Simulation summary

PBEsol predicts that cubic MnCoNiTl in F$\bar{4}$3m (cell parameters taken from MnCoNiSn) has a D(E) averaged from about 0.2 eV below to about 0.2 eV above E$_F$ of 0.502 states/eV per atom, a ⟨v$_F$⟩ of 4.362 10⁵ m/s, a near-E$_F$ spin polarization of -9.76 % and a maximum local spin moment of 3.362 Bohr magnetons. vdW-DF3-opt1 predicts that cubic RhPdAs in F$\bar{4}$3m (cell parameters taken from RhNiAs) has a D(E) averaged from about 0.2 eV below to about 0.2 eV above E$_F$ of 0.538 states/eV per atom and a ⟨v$_F$⟩ of 4.515 10⁵ m/s. sX-LDA gives tetragonal Hf$_2$Si$_2$TeSe in P4mm a D(E) averaged from about 0.2 eV below to about 0.2 eV above E$_F$ of 0.077 states/eV per atom. PBEsol gives TiCu4Al3 in I4/mmm a D(E) averaged from about 0.2 eV below to about 0.2 eV above E$_F$ of 0.549 states/eV per atom. HSE12+SOC gives WTiSiGe3 in Amm2 a D(E) averaged from about 0.2 eV below to about 0.2 eV above E$_F$ of 0.285 states/eV per atom. LDA predicts that monoclinic RhCu$_2$Al$_2$ in Cm has a D(E) averaged from about 0.2 eV below to about 0.2 eV above E$_F$ of 0.322 states/eV per atom. HSEsol predicts that rhombohedral Sn$_7$Si in R3m (+1.5% (11$\bar{2}$0) biaxial strain, out-of-plane dimension fixed) has a D(E) averaged from about 0.2 eV below to about 0.2 eV above E$_F$ of 0.030 states/eV per atom, an energy relative to the unstrained structure of 5.444 meV atom⁻¹ and a ⟨σ$_∥$⟩ (tension positive) of 1.752 GPa. r²SCAN+rVV10 gives orthorhombic NbGe$_2$ in Fddd a D(E) averaged from about 0.2 eV below to about 0.2 eV above E$_F$ of 0.346 states/eV per atom. HSE06 gives Pd3Se2 in R32 a D(E) averaged from about 0.2 eV below to about 0.2 eV above E$_F$ of 0.290 states/eV per atom, a G$_H$ of 34.49 GPa, an aggregate Young's modulus Y (VRH) of 92.23 GPa, an elastic stiffness constant C$_{11}$ of 145.3 GPa, an elastic stiffness constant C$_{12}$ of 91.82 GPa and an elastic stiffness constant C$_{13}$ of 56.48 GPa. r²SCAN+rVV10 gives Au2AgIn in I-4m2 a D(E) averaged from about 0.2 eV below to about 0.2 eV above E$_F$ of 0.278 states/eV per atom and a ⟨v$_F$⟩ of 11.59 10⁵ m/s. MN15-L gives tetragonal Y$_3$Au$_2$Zn in P4/mmm a D(E) averaged from about 0.2 eV below to about 0.2 eV above E$_F$ of 0.767 states/eV per atom. HSE06 predicts that tetragonal SrZn$_2$PtGe in I4mm (cell parameters taken from SrMg$_2$PtGe) has a D(E) averaged from about 0.2 eV below to about 0.2 eV above E$_F$ of 0.384 states/eV per atom. PBEsol gives tetragonal Si$_5$C$_3$Ge$_2$ in I$\bar{4}$m2 (biaxial ε$_∥$ = -1.6%, (001) plane) a D(E) averaged from about 0.2 eV below to about 0.2 eV above E$_F$ of 0.206 states/eV per atom and a ⟨σ$_∥$⟩ (tension positive) of -3.844 GPa. PBEsol gives tetragonal YLuAgO$_2$ in I4mm a D(E) averaged from about 0.2 eV below to about 0.2 eV above E$_F$ of 0.193 states/eV per atom, a G$_H$ of 37.96 GPa, an aggregate Young's modulus Y (VRH) of 99.49 GPa, an elastic stiffness constant C$_{11}$ of 156.9 GPa, an elastic stiffness constant C$_{12}$ of 79.45 GPa and an elastic stiffness constant C$_{13}$ of 49.20 GPa. r2SCAN gives trigonal Co$_2$Al$_2$Si in P$\bar{3}$m1 (uniaxial strain ε = -1% along [0001]) a D(E) averaged from about 0.2 eV below to about 0.2 eV above E$_F$ of 0.587 states/eV per atom, an energy relative to the unstrained structure of 1.199 meV atom⁻¹ and a σ$_{uniaxial}$ (tensile > 0) of -3.009 GPa. r2SCAN predicts that rhombohedral W$_4$Nb$_3$ in R$\bar{3}$m (cell parameters taken from Ta$_4$Nb$_3$) has a D(E) averaged from about 0.2 eV below to about 0.2 eV above E$_F$ of 0.563 states/eV per atom.